DFT results

r²SCAN run on GaIn2Co4Ru (I4mm, #107) (remark: doubtful: it includes the strain energy of another functional's geometry) finished: energy of mixing from RuCo4Ga3 and RuCo4In3 in the P4/mmm structure = 26.40 meV/atom
PET-OMat-S (machine-learned potential) run on Ga2InCo4Ru (I4/mmm, #139) (remark: doubtful: the cell and its end members may not have kept one structure) finished: energy of mixing from RuCo4Ga3 and RuCo4In3 in the P4/mmm structure = 36.69 meV/atom